DFT results

methylated amorphous SiO2 (a model of SiOCH), with 2.8 Si-CH3 and 1.4 OH per nm², reaction CCTBA → Co2(CO)5(C6H10)* + CO (CCTBA = dicobalt hexacarbonyl tert-butylacetylene) at a full inhibitor layer of (dimethylamino)trimethylsilane (bound by SiMe3(NMe2) + H* → SiC3H9* + C2H7N; 0.7 per nm²), 1.45 nm² cell; r²SCAN+rVV10 (remark: one patch of a glass that a learned potential made; the slab may have a lower form); Bader charge on the reacting O atom in the transition state -1.65 e; Bader charge on the reacting Co atom in the transition state 0.77 e; Bader charge on the reacting C atom in the transition state 1.15 e
hydroxylated monoclinic ZrO2(-111), with 4.5 bridging OH per nm², reaction O-[C5H13O2Si]* + MoCl5 → O-MoCl4* + [C5H13O2Si]Cl* at a full inhibitor layer of trimethoxy(propyl)silane (bound by Si(nPr)(OMe)3 + H* → SiC5H13O2* + CH4O; 2.3 per nm²), less one molecule per cell,, 1.33 nm² cell; r²SCAN+rVV10 (remark: an unconfirmed saddle; other bonds change too); Bader charge on the reacting O atom in the transition state -1.09 e; Bader charge on the reacting Si atom in the transition state 3.16 e; Bader charge on the reacting Mo atom in the transition state 2.23 e; Bader charge on the reacting Cl atom in the transition state -0.67 e
a-HfO$_2$ slab with 6.7 surface OH per nm², reaction [C2H5O]* + Hf(MeCp)2Me(OMe) → Me* + [C2H5O]Hf(MeCp)2(OMe) (Hf(MeCp)2Me(OMe) = methoxo(methyl)bis(methylcyclopentadienyl)hafnium) at a full inhibitor layer of ethanol (bound by EtOH + OH* → C2H5O* + H2O; 5.9 per nm²), 1.19 nm² cell; r²SCAN+rVV10 (remark: one patch of a glass that a learned potential made); Bader charge on the reacting O atom in the transition state -1.24 e; Bader charge on the reacting C atom in the transition state -0.47 e
wurtzite CoO(0001) with 5.7 bridging OH per nm² (a model of cobalt's native oxide), reaction C4H12NOSi* + H2 → C4H13NOSi + H* at a full inhibitor layer of bis(dimethylamino)dimethylsilane (bound by SiMe2(NMe2)2 + H* → SiC4H12N* + C2H7N; 2.8 per nm²), 1.40 nm² cell; r²SCAN+rVV10; Bader charge on the reacting O atom in the transition state -1.48 e
amorphous Ta2O5 with 4.7 OH per nm², carrying the product of O-H* + Ru(EtCp)(NC4H4) → O-Ru(EtCp)* + pyrrole, reaction Ru(EtCp)* + H2 → RuH(EtCp)* + H* (with that H on an atom that held the fragment), 1.27 nm² cell; r²SCAN+rVV10 (remark: one patch of a glass that a learned potential made; the slab has a lower form); Bader charge on the reacting O atom in the transition state -1.32 e; Bader charge on the reacting Ru atom in the transition state 0.69 e
molybdenum (110) surface with an ordered (2×1) oxygen adlayer in three-fold hollows at half-monolayer coverage, reaction MoO2Cl2 → MoOCl2* + O*, 1.12 nm² cell; r²SCAN+rVV10; Bader charge on the reacting O atom in the transition state -1.08 e
a-MoO$_3$ surface (4.1 OH nm⁻²) representing the native oxide of molybdenum, reaction O-[C4H12NSi]* + MoCl5 → O-MoCl4* + [C4H12NSi]Cl at a full inhibitor layer of bis(dimethylamino)dimethylsilane (bound by SiMe2(NMe2)2 + H* → SiC4H12N* + C2H7N; 2.0 per nm²), 1.46 nm² cell; r²SCAN+rVV10 (remark: one patch of a glass that a learned potential made); Bader charge on the reacting O atom in the transition state -1.20 e; Bader charge on the reacting Si atom in the transition state 2.99 e; Bader charge on the reacting Mo atom in the transition state 2.21 e; Bader charge on the reacting Cl atom in the transition state -0.68 e
β-Si$_3$N$_4$(0001) with 6.0 OH/nm² and 6.0 NH/nm², reaction O-H* + Mo(PhEt)2 → O-Mo(PhEt)(PhEt·H)* (Mo(PhEt)2 = bis(ethylbenzene)molybdenum), 1.50 nm² cell; r²SCAN+rVV10 (remark: the slab has a lower form); Bader charge on the reacting O atom in the transition state -1.58 e; Bader charge on the reacting H atom in the transition state 0.09 e; Bader charge on the reacting Mo atom in the transition state 1.24 e; Bader charge on the reacting C atom in the transition state -0.02 e
clean Ru(0001), reaction [C4H10O3Si]H* + Hf(NMe2)4 → [C4H10O3Si]Hf(NMe2)3* + HNMe2 (Hf(NMe2)4 = tetrakis(dimethylamido)hafnium) at a full inhibitor layer of butyltrihydroxysilane (bound by Si(nBu)(OH)3 → SiC4H11O3* + ½ H2; 5.1 per nm²), less one molecule per cell,, 1.57 nm² cell; r²SCAN+rVV10 (remark: the reference layer relaxed to a lower form); Bader charge on the reacting O atom in the transition state -1.56 e; Bader charge on the reacting H atom in the transition state 0.54 e; Bader charge on the reacting Hf atom in the transition state 2.41 e; Bader charge on the reacting N atom in the transition state -1.26 e
amorphous WO3 with 4.1 OH per nm² (a model of tungsten's native oxide), carrying the product of O-H* + Ru(dmpd)2 → O-Ru(dmpd)* + Hdmpd, reaction Ru(dmpd)* + H2 → RuH(dmpd)* + H* (with that H on an atom that held the fragment), 1.46 nm² cell; r²SCAN+rVV10 (remark: an unconfirmed saddle; one patch of a glass that a learned potential made; the precursor's own reaction is doubtful); Bader charge on the reacting O atom in the transition state -1.13 e; Bader charge on the reacting Ru atom in the transition state 0.86 e
bare cubic TaN(100), distorted, reaction EtOH → OEt* + H* (by O-H scission, on the surface's metal atoms; EtOH = ethanol), 1.54 nm² cell; r²SCAN+rVV10 (remark: a structure isn't fully relaxed; the ideal slab's distortion is peculiar to this cell); Bader charge on the reacting O atom in the transition state -1.12 e; Bader charge on the reacting H atom in the transition state 0.09 e
a-Si$_2$N$_2$O with NH$_2$, OH and NH surface densities of 1.7, 3.4 and 3.4 nm⁻², reaction O-H* + Ru(PhEt)(Et-chd) → O-Ru(PhEt)(Et-chd·H)* (Ru(PhEt)(Et-chd) = (1-ethyl-1,4-cyclohexadiene)(ethylbenzene)ruthenium), 1.18 nm² cell; r²SCAN+rVV10 (remark: one patch of a glass that a learned potential made; the slab has a lower form); Bader charge on the reacting O atom in the transition state -1.57 e; Bader charge on the reacting H atom in the transition state 0.18 e; Bader charge on the reacting Ru atom in the transition state 0.81 e; Bader charge on the reacting C atom in the transition state -0.12 e